DFT results

r2SCAN+rVV10 predicts that cubic AgCdSb (space group No. 216) has a ΔEf of 0.0 eV atom⁻¹.

hybrid DFT (HSE06) predicts that orthorhombic praseodymium indate (space group No. 62) (remark: 4f levels left out) has a theoretical band gap of 4.2 eV.

DFT (PBEsol) gives the (0001) face of hexagonal AlSiSr (space group No. 187) a γ_surf of 0.9 J/m2.

DFT (r2SCAN) predicts that cubic MoRuV2 (space group No. 225) has a compression modulus of 259 GPa.